DFT results

## BaNdCuS3 (Cmcm)
DFT-PBE results
formation energy: -1.70 eV per atom

## TaPbSrTlO6 (No. 4)
DFT (r2SCAN) results
density: 9.04 g/cm³
energy above competing phases: 45 meV/atom
cohesive energy: 5.40 eV/atom